Computed values

crystal, symmetry, case, method, remark, result
Ti3Zn2Ga intermetallic, No. 65, -, DFT (PBEsol), -, crystal density 6.39 g/cc; E_hull (compound itself excluded from the hull) -1 meV atom⁻¹; DOS at EF 0.97 per eV per atom
copper nickel vanadium oxide (CuNiV4O12), No. 2, -, r2SCAN+U, -, V/N 11 A^3/atom
Ti4V3 intermetallic, No. 166, (02-27) face, r2SCAN meta-GGA, -, surface energy per unit area 1.9 J/m²
KNdTe2, R-3m, -, HSE06 hybrid DFT, 4f levels left out, calculated band gap 1.9 eV
Ca3RhC4, C2/m, -, r2SCAN meta-GGA, -, rigidity modulus 32 GPa; Young's modulus (Y) 83 GPa
Cu8In intermetallic, No. 139, -, r2SCAN meta-GGA, -, compression modulus 145 GPa
scandium gallium oxide (Sc5Ga2O2), No. 74, (011) face, r2SCAN meta-GGA, -, work function Φ 3.6 eV
aluminum bismuth antimonide (Al2BiSb), No. 122, -, HSE06+D3, -, V/N 29 A^3/atom